{"formula": "rutile SnO2", "sg": "P42/mnm", "case": "(1 0 0) surface, 7.3 Å slab", "xc": "MACE-MPA-0+D3(BJ) (machine-learned potential)", "surface energy [J m⁻²]": 1.48}
{"formula": "ordered Cd0.75Zn0.25Se", "sg": "Cm", "case": "(0 1 0) surface, 4.2 Å slab", "xc": "PBEsol", "surface energy [J m⁻²]": 0.27}
{"formula": "HfTa2C3", "sg": "I4/mmm", "case": "(1 1 0) surface, 4.5 Å slab", "xc": "PET-OMAD-S (machine-learned potential)", "surface energy [J m⁻²]": 1.83}
{"formula": "HgCdSTe", "sg": "R3m", "case": "(11-20) surface, 4.4 Å slab", "xc": "r²SCAN", "surface energy [J m⁻²]": 0.18}
{"formula": "HfTa2Si6", "sg": "C222", "case": "(0 0 1) surface, 19.9 Å slab", "xc": "LDA", "remark": "doubtful: it includes the strain energy of another functional's geometry", "surface energy [J m⁻²]": 2.69}
{"formula": "La3Mg", "sg": "Pm-3m", "case": "(1 1 1) surface, 11.6 Å slab", "xc": "PBEsol", "surface energy [J m⁻²]": 0.85}
{"formula": "ScAlO3", "sg": "R3c", "case": "(11-20) surface, 7.6 Å slab", "xc": "PBE", "remark": "doubtful: it includes the strain energy of another functional's geometry", "surface energy [J m⁻²]": 1.48}
{"formula": "NaYS2", "sg": "R-3m", "case": "(11-20) surface, 5.9 Å film", "xc": "PBEsol", "surface energy [J m⁻²]": 1.00}
{"formula": "Ti2SeS", "sg": "Imm2", "case": "(100) surface, 6.7 Å film", "xc": "PBE", "surface energy [J m⁻²]": 1.31}
{"formula": "LaFeSi", "sg": "P4/nmm", "case": "(1 0 0) surface, 16.2 Å slab", "xc": "PET-OMat-S (machine-learned potential)", "surface energy [J m⁻²]": 1.20}
{"formula": "RuCuAl", "sg": "F-43m", "case": "(1 1 0) surface, 7.9 Å slab", "xc": "PBEsol", "surface energy [J m⁻²]": 1.69}
{"formula": "B20 RhGe", "sg": "P213", "case": "(001) surface, 7.3 Å film", "xc": "MACE-MPA-0 (machine-learned potential)", "surface energy [J m⁻²]": 1.14}
{"formula": "hcp Y", "sg": "P63/mmc", "case": "(0001) surface, 8.4 Å film", "xc": "MEAM (force field)", "surface energy [J m⁻²]": 1.66}
{"formula": "wurtzite InSb", "sg": "P63mc", "case": "(11-20) surface, 4.6 Å slab", "xc": "revTPSS", "remark": "doubtful: it includes the strain energy of another functional's geometry", "surface energy [J m⁻²]": 0.30}
{"formula": "dhcp K", "case": "(10-10) surface, 8.2 Å slab", "experiment": "K (bcc, Im-3m): mean surface energy = 0.149 J/m²", "xc": "PBE", "surface energy [J m⁻²]": 0.12}
{"formula": "CoPtNiAl3", "sg": "Amm2", "case": "(0 1 0) surface, 6.2 Å slab", "xc": "SevenNet-l3i5 (machine-learned potential)", "surface energy [J m⁻²]": 1.28}
{"formula": "InGa2Al2Sb5", "sg": "R3m", "case": "(11-20) surface, 6.6 Å slab", "xc": "PBEsol", "surface energy [J m⁻²]": 0.56}
{"formula": "ZrTiO4", "sg": "C2/m", "case": "(100) surface, 15.2 Å film", "xc": "PBEsol", "surface energy [J m⁻²]": 1.19}
{"formula": "HfSiC2", "sg": "P63mc", "case": "(11-20) surface, 6.6 Å slab", "xc": "PET-MAD-S 1.6 (machine-learned potential)", "surface energy [J m⁻²]": 1.56}
{"formula": "SrSnS3", "sg": "Pnma", "case": "(010) surface, 7.7 Å film", "xc": "LDA", "remark": "doubtful: it includes the strain energy of another functional's geometry", "surface energy [J m⁻²]": 0.80}
{"formula": "TiVO4", "sg": "I-4m2", "case": "(100) surface, 5.6 Å film", "xc": "PBEsol", "surface energy [J m⁻²]": 0.66}
{"formula": "Ta2RuCo", "sg": "P4/mmm", "case": "(1 1 0) surface, 4.3 Å slab", "xc": "PET-OMat-S (machine-learned potential)", "surface energy [J m⁻²]": 2.01}
{"formula": "Na2CdSnS4", "sg": "I-42m", "case": "(0 0 1) surface, 13.1 Å slab", "xc": "PBE+D3(BJ)", "remark": "doubtful: it includes the strain energy of another functional's geometry", "surface energy [J m⁻²]": 0.89}
{"formula": "CdZnSSe", "sg": "P3m1", "case": "(11-20) surface, 8.1 Å film", "xc": "Stillinger-Weber (force field)", "surface energy [J m⁻²]": 0.93}
{"formula": "Ni", "sg": "Fm-3m", "case": "(1 1 1) surface, 8.0 Å slab", "experiment": "Ni (Fm-3m): mean surface energy = 2.28 J/m²", "xc": "r²SCAN", "remark": "doubtful: it includes the strain energy of another functional's geometry", "surface energy [J m⁻²]": 2.11}
{"formula": "α-Sr2VO4", "sg": "I4/mmm", "case": "(001) surface, 12.8 Å film", "xc": "PBE", "surface energy [J m⁻²]": 0.60}
{"formula": "WGe2", "sg": "I4/mmm", "case": "(100) surface, 5.0 Å film", "xc": "PBE", "remark": "doubtful: it includes the strain energy of another functional's geometry", "surface energy [J m⁻²]": 1.64}
{"formula": "Zr3N2", "sg": "R-3c", "case": "(0001) surface, 5.2 Å slab", "xc": "LDA", "remark": "doubtful: it includes the strain energy of another functional's geometry", "surface energy [J m⁻²]": 2.69}
{"formula": "Sr2SeS", "sg": "P4/mmm", "case": "(110) surface, 6.2 Å film", "xc": "r²SCAN", "surface energy [J m⁻²]": 0.42}
{"formula": "epsilon-Ag3Sn", "sg": "Pmmn", "case": "(100) surface, 4.8 Å film", "xc": "PET-OMat-S (machine-learned potential)", "surface energy [J m⁻²]": 0.54}
{"formula": "BVS4", "sg": "I-4", "case": "(1 0 0) surface, 5.0 Å slab", "xc": "PBE", "remark": "doubtful: it includes the strain energy of another functional's geometry", "surface energy [J m⁻²]": -0.09}
{"formula": "Heusler LiPd2Ga", "case": "(1 1 0) surface, 10.5 Å slab", "xc": "PET-MAD-S 1.6 (machine-learned potential)", "surface energy [J m⁻²]": 1.15}